Computed values

We ran r2SCAN+rVV10 on 1T-HfS2 [P-3m1] and found that its computed energy gap is 1.35 eV. In experiments on it, the band gap is 1.96 eV (n-type). We ran PBEsol on fct CoPt (alternating spin-up and spin-down (100) planes) and found that its density is 16.34 g cm⁻³ and its average nearest-neighbor distance ⟨d$_{NN}$⟩ is 2.615 Å. Experiment gives CoPt (phase not stated) a density of 15.7 g/cm³ (X-ray density). We ran r2SCAN on ordered PdGe$_{0.5}$Si$_{0.5}$ [Pmma] (remark: doubtful: it includes the strain energy of another functional's geometry) and found that its ΔH$_{f}$ is -0.38 eV atom⁻¹. We ran r2SCAN on Zr$_{3}$Ge$_{3}$N$_{8}$ [C2] ((100) biaxial strain, ε = -0.5%) and found that its average volume per atom is 12.7 Å³ per atom.